## SnRh (0 0 1) [P2₁3, no. 198], 10.3 Å film
PET-OMat-S (machine-learned potential) results
surface energy σ: 0.94 J m-2

## YSc₂N₃ (101̄0) [P3̄m1, no. 164], 11.3 Å film
PBE results
remark: doubtful: it includes the strain energy of another functional's geometry
surface energy σ: 2.94 J m-2

## ordered Ta₀.₂₅Nb₀.₇₅ (1 1 0) [Fm3̄m, no. 225], 11.7 Å film
r²SCAN results
remark: doubtful: it includes the strain energy of another functional's geometry
surface energy σ: 2.29 J m-2

## ordered ZnS₀.₇₅Se₀.₂₅ (112̄0) [P3m1, no. 156], 9.6 Å film
revPBE results
remark: doubtful: it includes the strain energy of another functional's geometry
surface energy σ: 0.33 J m-2

## PtZrSi₂ (0 1 0) [Pmc2₁, no. 26], 13.9 Å film
PET-OMat-S (machine-learned potential) results
surface energy σ: 2.10 J m-2

## GaAlNAs [P3m1], (11-20) surface, 5.3 Å film
PET-OMat-S (machine-learned potential) results
surface energy σ: 0.35 J m-2

## AlSb [F-43m], (110) surface, 15.4 Å film
rSCAN results
remark: doubtful: it includes the strain energy of another functional's geometry
surface energy σ: 0.64 J m-2

## ordered PbS₀.₅Te₀.₅ (0 1 0) [C2/m, no. 12], 17.6 Å film
PET-OMAD-S (machine-learned potential) results
surface energy σ: 0.32 J m-2

## AlPt₂Mg (0 0 1) [P2₁, no. 4], 5.0 Å film
PBEsol results
surface energy σ: 1.37 J m-2

## CoCu2 [I4/mmm], (001) surface, 16.5 Å film
MEAM (force field) results
surface energy σ: 1.39 J m-2

## ordered Sn₀.₅Ge₀.₅O₂ (0 0 1) [P2₁/c, no. 14], 7.4 Å film
PBEsol results
surface energy σ: 1.50 J m-2

## Co2ZrSi2 [I4/mmm], (100) surface, 3.7 Å film
PBEsol results
surface energy σ: 2.65 J m-2

## beta-Ge₃N₄ (0001) [P6₃/m, no. 176], 7.7 Å film
PBE results
remark: doubtful: it includes the strain energy of another functional's geometry
surface energy σ: 1.97 J m-2

## Ni [Fm-3m], (311) surface, 11.4 Å film
PET-OMat-S (machine-learned potential) results
surface energy σ: 2.46 J m-2
measured: Ni (Fm-3m): mean surface energy = 2.28 J/m²

## NiPtZr₂ (0 1 0) [P2₁/m, no. 11], 6.3 Å film
MACE-MPA-0 (machine-learned potential) results
surface energy σ: 1.70 J m-2

## Sn2CGe [R3m], (11-20) surface, 5.9 Å film
PET-OMat-S (machine-learned potential) results
surface energy σ: 0.30 J m-2

## AlInCu (1 1 0) [Fmmm, no. 69], 6.6 Å film
PET-MAD-S 1.6 (machine-learned potential) results
surface energy σ: 0.87 J m-2

## ordered Ta₀.₅Nb₀.₅P (0 1 0) [Pc, no. 7], 4.7 Å film
PBEsol results
surface energy σ: 2.33 J m-2

## Mg4CdS5 [I-4m2], (100) surface, 6.0 Å film
PW91 results
remark: doubtful: it includes the strain energy of another functional's geometry
surface energy σ: 0.62 J m-2

## MoHfN₂ (112̄0) [P6̄m2, no. 187], 4.5 Å film
r²SCAN results
remark: doubtful: it includes the strain energy of another functional's geometry
surface energy σ: 1.74 J m-2

## α-quartz SiO₂ (0001), 16.3 Å film
PBE+D3(BJ) results
remark: doubtful: it includes the strain energy of another functional's geometry
surface energy σ: 2.42 J m-2
measured: SiO2 (quartz, P3121): mean surface energy = 0.78 J/m² (powder)

## hexagonal Y₂O₂S (112̄0), 5.6 Å film
PBEsol results
surface energy σ: 1.34 J m-2

## B1 MgS (0 0 1), 12.9 Å film
PBE results
remark: doubtful: it includes the strain energy of another functional's geometry
surface energy σ: 0.38 J m-2

## HgZn2SeTe2 [Imm2], (100) surface, 4.3 Å film
PBE results
remark: doubtful: it includes the strain energy of another functional's geometry
surface energy σ: 0.21 J m-2